Formula; Symmetry; System; Functional; Remark; Result
PtInTl; F4̄3m; same cell size and shape as PtInAl; LDA; without LO-TO splitting; highest phonon wavenumber at q = 0 (without LO–TO splitting) 189 1/cm
ScPb₂TaO₆; Pmm2; Pmm2 ordered phase, 67% dissimilar pairs; MACE-MPA-0 (machine-learned potential); -; mean atomic volume 14 Å³ per atom
BaCaMn2O6; P4/mmm; -; SCAN; not the ground state; magnetization M 0.6 μB per atom
HfGe₂SiO₈; P2; -; SevenNet-l3i5 (machine-learned potential); -; mean atomic volume 10 Å³ per atom
TiSi₅C₆; P3m1; -; PBEsol; -; "unit cell dimension a 3.108 angstrom; length of lattice vector c 15.43 angstrom; theoretical density 3.351 g cm⁻³; average nearest-neighbor distance ⟨dNN⟩ 1.899 angstrom"
Al₅C₃N; P6₃mc; -; PET-MAD-S 1.6 (machine-learned potential); -; formation energy from the elements -0.5 eV per atom
chalcopyrite CuGaTe₂; I4̄2d; +0.75% uniaxial strain parallel to [001]; PBE; -; average strain perpendicular to the loading direction -0.258 %
HgZnO2; P3m1; -; rev-vdW-DF2; doubtful: it includes the strain energy of another functional's geometry; formation energy from the elements -0.9 eV per atom